Task: estimate the OFR2 result for a neutral Rh vacancy in Ta4Rh3 (P6/mmm) (28-atom cell, Rh-rich) (remark: doubtful: it includes the strain energy of another functional's geometry).
Answer: formation energy 3.26 eV

Q: What does DFT-HSE06 give for a neutral N interstitial in Mg3Y3PdCuGa (P3) (27-atom cell)?
A: The density of states within about 0.4 eV of the Fermi level is 0.550 states/eV per atom.